First-principles data

methyl-functionalized amorphous SiO2 (model of SiOCH) with 2.8 Si-CH3/nm² and 1.4 OH/nm², reaction O-H* + SiH3(NiPr2) → O-SiH2(NiPr2)* + H2 (SiH3(NiPr2) = (diisopropylamino)silane), at a gas pressure of 10 Pa, in a 1.45 nm² simulation cell by transition-state theory on ωB97M-V//r2SCAN+rVV10 (remark: r2SCAN+rVV10 missed its lab check on sticking probabilities; one patch of a glass that a learned potential made; the slab may have a lower form; with estimated vibrations) => base-10 logarithm of the per-site net rate in s⁻¹ at 150 °C, assuming no competing reactions -13.8, base-10 logarithm of the per-site net rate in s⁻¹ at 250 °C, assuming no competing reactions -11.7, base-10 logarithm of the per-site net rate in s⁻¹ at 350 °C, assuming no competing reactions -10.3, base-10 logarithm of the per-site net rate in s⁻¹ at 450 °C, assuming no competing reactions -9.2
a-Al2O3 slab with 7.2 surface OH per nm², reaction O-[C3H9Si]* + Mo(MeCp)(CO)2(NO) → O-Mo(CO)2(NO)* + [C3H9Si]MeCp (Mo(MeCp)(CO)2(NO) = dicarbonyl(methylcyclopentadienyl)(nitrosyl)molybdenum) at a full inhibitor layer of (dimethylamino)trimethylsilane (bound by SiMe3(NMe2) + H* → SiC3H9* + C2H7N; 2.7 per nm²), at a gas pressure of 10 Pa, in a 1.11 nm² simulation cell by transition-state theory on rev-vdW-DF2//r2SCAN+rVV10 (remark: not checked against measurements; one patch of a glass that a learned potential made; the slab has a lower form; with estimated vibrations) => base-10 logarithm of the per-site net rate in s⁻¹ at 150 °C, assuming no competing reactions -35.7, base-10 logarithm of the per-site net rate in s⁻¹ at 250 °C, assuming no competing reactions -29.4, base-10 logarithm of the per-site net rate in s⁻¹ at 350 °C, assuming no competing reactions -25.1
hydrogen-terminated silicon (110) surface with one H atom on each topmost Si, reaction Si-H* + SiCl4 → Si-Cl* + SiHCl3, at a gas pressure of 10 Pa, in a 1.25 nm² simulation cell by transition-state theory on rev-vdW-DF2//r2SCAN+rVV10 (remark: this method missed its lab check on sticking probabilities) => base-10 logarithm of the per-site net rate in s⁻¹ at 150 °C, assuming no competing reactions -18.7, base-10 logarithm of the per-site net rate in s⁻¹ at 250 °C, assuming no competing reactions -15.1, base-10 logarithm of the per-site net rate in s⁻¹ at 350 °C, assuming no competing reactions -12.6, base-10 logarithm of the per-site net rate in s⁻¹ at 450 °C, assuming no competing reactions -10.8
amorphous HfO2 with 6.7 OH per nm², reaction O-H* + Ru(EtCp)2 → O-Ru(EtCp)* + EtCpH (Ru(EtCp)2 = bis(ethylcyclopentadienyl)ruthenium) at a full inhibitor layer of 3-hexyne (bound by hexyne + H* → C6H11*; 2.5 per nm²), less one molecule per cell,, 1.19 nm² cell, gas at 10 Pa by transition-state theory on rev-vdW-DF2//r2SCAN+rVV10 (remark: not checked against measurements; crowded by its periodic images; from a constrained structure, not a true saddle; one patch of a glass that a learned potential made; with estimated vibrations) => base-10 logarithm of the per-site net rate in s⁻¹ at 150 °C, assuming no competing reactions -20.8, base-10 logarithm of the per-site net rate in s⁻¹ at 250 °C, assuming no competing reactions -17.2, base-10 logarithm of the per-site net rate in s⁻¹ at 350 °C, assuming no competing reactions -14.6
bare Mo(110) surface, reaction Mo(NMe2)4 → Mo(NMe2)3* + NMe2* (Mo(NMe2)4 = tetrakis(dimethylamido)molybdenum) at a full inhibitor layer of acetylacetone (enol) (bound by Hacac → C5H7O2* + ½ H2; 3.3 per nm²), less one molecule per cell,, at a gas pressure of 10 Pa, in a 1.54 nm² simulation cell by transition-state theory on r2SCAN+rVV10 (remark: not checked against measurements; a product has no bond to the surface, and might desorb; a structure isn't fully relaxed; from a constrained structure, not a true saddle; the product can fall back, so it assumes a further step that takes 1 s; with estimated vibrations) => base-10 logarithm of the per-site net rate in s⁻¹ at 150 °C, assuming no competing reactions -15.7, base-10 logarithm of the per-site net rate in s⁻¹ at 250 °C, assuming no competing reactions -16.0, base-10 logarithm of the per-site net rate in s⁻¹ at 350 °C, assuming no competing reactions -16.2
bare W(110) surface, reaction Hf(NMe2)4 → C8H23HfN4* + H* (by C-H scission; Hf(NMe2)4 = tetrakis(dimethylamido)hafnium) at a full inhibitor layer of butyl(dimethylamino)dimethylsilane (bound by SiMe2(nBu)(NMe2) → SiC8H20N* + ½ H2; 2.0 per nm²), at a gas pressure of 10 Pa, in a 1.48 nm² simulation cell by transition-state theory on rev-vdW-DF2//r2SCAN+rVV10 (remark: not checked against measurements; an unconfirmed saddle; assumes that the H is carried off; the inhibitors move aside, over an unknown barrier; with estimated vibrations) => base-10 logarithm of the per-site net rate in s⁻¹ at 150 °C, assuming no competing reactions -14.9, base-10 logarithm of the per-site net rate in s⁻¹ at 250 °C, assuming no competing reactions -13.3, base-10 logarithm of the per-site net rate in s⁻¹ at 350 °C, assuming no competing reactions -12.3
a-Ta2O5 slab with 4.7 surface OH per nm², reaction C3H9Si* + H2O → C3H10OSi + H* at a full inhibitor layer of (dimethylamino)trimethylsilane (bound by SiMe3(NMe2) + H* → SiC3H9* + C2H7N; 3.9 per nm²), at a gas pressure of 10 Pa, in a 1.27 nm² simulation cell by transition-state theory on HSE06-D3(BJ)//r2SCAN+rVV10 (remark: r2SCAN+rVV10 missed its lab check on layers' densities and losses; a higher saddle may lie on the way; one patch of a glass that a learned potential made; the loss may only thin the layer; the slab has a lower form; with estimated vibrations) => base-10 logarithm of the per-site net rate in s⁻¹ at 150 °C, assuming no competing reactions -12.1, base-10 logarithm of the per-site net rate in s⁻¹ at 250 °C, assuming no competing reactions -9.5, base-10 logarithm of the per-site net rate in s⁻¹ at 350 °C, assuming no competing reactions -7.8, base-10 logarithm of the per-site net rate in s⁻¹ at 450 °C, assuming no competing reactions -6.5
a-Si3N4 with an areal density of 4.3 per nm² for NH2 and 4.3 per nm² for NH, reaction OctPO3H2 → C8H18O3P* + H* (by O-H scission, opening one of the surface's Si-N bonds; OctPO3H2 = octylphosphonic acid), at a gas pressure of 10 Pa, in a 2.33 nm² simulation cell by transition-state theory on HSE06-D3(BJ)//r2SCAN+rVV10 (remark: r2SCAN+rVV10 missed its lab check on sticking probabilities; a higher saddle may lie on the way; its edge-sharing tetrahedra may be unusually reactive; one patch of a glass that a learned potential made; the product can fall back, so it assumes a further step that takes 1 s; the slab has a lower form) => base-10 logarithm of the per-site net rate in s⁻¹ at 150 °C, assuming no competing reactions 0.8, base-10 logarithm of the per-site net rate in s⁻¹ at 250 °C, assuming no competing reactions 0.8, base-10 logarithm of the per-site net rate in s⁻¹ at 350 °C, assuming no competing reactions -0.4, base-10 logarithm of the per-site net rate in s⁻¹ at 450 °C, assuming no competing reactions -2.7